Simulation summary

| compound | space group | case | functional | remark | result |
|---|---|---|---|---|---|
| amorphous 1:3:2 indium-gallium-zinc oxide | - | O atom (of a hydroxyl; neighbours Ga at 1.95 Å (which has 5 O), Ga at 1.99 Å (5 O); H at 0.974 Å; 0.97 Å from the defect) at interstitial H (charge +1; as a hydroxyl; nearest metals Ga at 2.5 Å, Ga at 2.5 Å, Ga at 3.3 Å, Zn at 3.4 Å and Ga at 3.5 Å) | r2SCAN ΔSCF | a learned potential made the glass; without the cell's charged background, about 0.2 eV higher per unit of positive charge | O 1s binding energy relative to the average for oxygen in the defect-free film 2.11 eV |
| clean (0001) surface of β-Si3N4 | - | surface Si atom (bonded to 3 N, and to C of the adsorbate; 0.1 Å below the adsorbate-free surface's top heavy atom) beside the adsorbed product of the step AlMe2(OiPr) → AlMe(OiPr)* + Me*, surface coverage 0.67 nm⁻² | PBEsol ΔSCF on r2SCAN+rVV10 geometries | its lab check passed, but had no case like this; the surface is metastable, as it has a lower form; the product may have lower forms | Si 2p3/2 binding energy (referenced to the vacuum level of the adsorbate-free surface, calibrated to one measured line) 106.56 eV; XPS chemical shift of Si 2p3/2 from the substrate component -0.16 eV |
| GaN(0001) with 75% OH and 25% H2O on the top-layer Ga sites | - | C atom (in C5HF6O2, which has no bond to the surface; bonded to 3 F and C; one of 2 alike) of reacted hexafluoroacetylacetone (enol) (split into C5HF6O2 (with no bond to the surface) and H (on O)), surface coverage 0.95 nm⁻² | r2SCAN ΔSCF on r2SCAN+rVV10 geometries | its lab check passed, but had no case like this; the slab has an unscreened polarization field; the surface is metastable, as it has a lower form; the slab's own field lowers the top's lines by roughly 0.2 eV against the substrate's; other products may be lower | C 1s binding energy (referenced to the vacuum level of the adsorbate-free surface, calibrated to one measured line) 297.03 eV |
| initially bare Ir(100), after adsorbing 6.8 Br per nm² | - | removal of one surface atom as IrBr3(g), 1.18 nm² cell | RPBE//r2SCAN+rVV10 | not checked against measurements; an upper bound | energy required for removal at the least strongly held site found, any ligands being taken from the surface 5.22 eV |
| amorphous Ga2O3 | - | O atom (bonded to 3 Ga; 2.83 Å from the defect) at an O vacancy holding one H (charge -1; as H on metal; the missing O was bonded to 3 Ga; nearest metals Ga at 2.0 Å, Ga at 2.0 Å, Ga at 2.6 Å, Ga at 2.7 Å and Ga at 3.0 Å) | HSE06 on r2SCAN geometries | such values missed their lab check; a learned potential made the glass; metals trap two of the electrons | C_Q (e²qQ/h) of ¹⁷O 5.17 MHz |
| 4H-silicon carbide | P63mc | Er_Si defect, +1 charge state with 2 unpaired electrons, at the Si k site of the 4H polytype, orientationally averaged, excluding scattering by free carriers | r2SCAN + T-matrix and Boltzmann transport | this method missed its lab check on dopants that give free carriers; the defect's scattering is probably a little low; leaves out scattering by the defect's spin or reorientation; rough, as its electronic state depends on the k-points; sensitive to a small gap between the defect's levels | defect concentration for a 10% reduction in lattice thermal conductivity at 300 K 1.4e+18 cm⁻³; defect concentration for a 50% reduction in lattice thermal conductivity at 300 K 2.9e+19 cm⁻³ |
| transition-state structure for O diffusing into NbSi2(10-12) (Si termination) | - | 1.0 O atoms per nm², between the lowest-energy site up to 2.15 Å below the surface and the lowest-energy site 2.15–4.3 Å below it | rev-vdW-DF2 | - | height of O relative to the top atomic plane of the clean surface -2.51 Å; distance from the oxygen atom to its nearest silicon neighbor 1.69 Å; distance from the oxygen atom to its nearest niobium neighbor 2.02 Å; O Bader charge -1.43 e |
| a-In-Zn-O (cation ratio In:Zn = 1:3) | - | O atom (bonded to 1 In and 2 Zn; to 1 In and 3 Zn without the defect; 2.00 Å from the defect) at interstitial H (charge +1; as a hydroxyl; nearest metals Zn at 2.3 Å, Zn at 2.4 Å, Zn at 2.5 Å, Zn at 2.8 Å and In at 3.3 Å) | r2SCAN meta-GGA | such values missed their lab check; a learned potential made the glass; includes a lasting rearrangement of the glass | C_Q (e²qQ/h) of ¹⁷O 3.87 MHz; quadrupole asymmetry parameter η 0.53 |
| reaction Rh(Me-amd)(CO)2* → Rh(CH3NC(CH3)NCH2)(CO)2* + H* on Rh(111) precovered with 10.2 H per nm² | - | 1.57 nm² cell, Me-amd: N,N'-dimethylacetamidinate | harmonic transition-state theory on optB88-vdW//rev-vdW-DF2 | the same calculation in rev-vdW-DF2 missed its lab check on clean surfaces' barriers; may be too fast, as any rise to the separated fragments isn't counted | log10 of the reactive uptake coefficient at 300 °C, excluding site blocking by the layer 0.0 |
| hydroxylated α-cristobalite SiO2(101) (single silanols, 4.9 OH/nm²) | - | O atom (in CH3O3Zn; bonded to O and Zn; accepting an H bond from O) of the adsorbed product of the step O-ZnMe* + O3 → O-Zn(OOOMe)* (earlier: ZnMe2 binds at O-H and loses Me as CH4), surface coverage 0.61 nm⁻² | r2SCAN ΔSCF on r2SCAN+rVV10 geometries | not checked against measurements; the product may have lower forms | initial-state part of the O 1s XPS chemical shift relative to oxygen bonded to one neighboring oxygen in O3 vapor -2.05 eV |
| reaction Al(dmap)I2* → Al(dmap)I* + I* on Al-terminated NiAl(100) | - | dmap: 1-dimethylamino-2-propoxide | harmonic transition-state theory on r2SCAN+rVV10//rev-vdW-DF2 | the same calculation in rev-vdW-DF2 missed its lab check on barriers; no saddle, as the path falls straight to the products | log10 of the forward rate constant in s⁻¹ at 200 °C 12.0; log10 of the forward rate constant in s⁻¹ at 300 °C 12.1; log10 of the forward rate constant in s⁻¹ at 400 °C 12.2; log10 of the backward rate constant in site⁻¹ s⁻¹ at 300 °C and unit coverages 8.7; log10 of the fraction of gas-phase collisions with the surface that lead to reaction at 300 °C 0.0 |
| H-terminated Ge(100)-(2×1) (one H per dimer atom) | - | band of the rock of CH3 bonded to C (mixed with the rock of CH2 bonded to C and N; the 2nd highest in wavenumber of 3 such; one mode per cell) at the reacting site after the step Ge-H* + Hf(NEtMe)4 → Ge-Hf(NEtMe)3* + HNEtMe, lateral cell size 1.3 nm² | r2SCAN+rVV10 | not checked against measurements; the product may have lower forms | IIR per cell (E ⊥ surface) 0.2 km/mol |